Calculated properties

compound & symmetry & case & theory & remark & result \\
\hline
orthorhombic MoReS$_2$Te$_2$ & Imm2 & substitutional P impurity at the S site (next to 1 Mo and 2 Re), 12.5% P & GGA-PBEsol & - & DOS within ~0.4 eV of E$_F$ 0.456 states/eV per atom \\
trigonal Ga$_2$NP & P3m1 & neutral N vacancy, 36-atom cell, from the pure elements & DFT-LDA & doubtful: it includes the strain energy of another functional's geometry & formation enthalpy 1.8 eV \\